DFT results

Compound & Method & Density [g/cm³] & Number density [atoms/nm³] & Mean coordination of the cations \\
\hline
amorphous 84.8SiO₂–4.3Al₂O₃–4.3La₂O₃–6.5TiO₂ (mol%) & a learned potential & 2.591 & 66.223 & 4.227 \\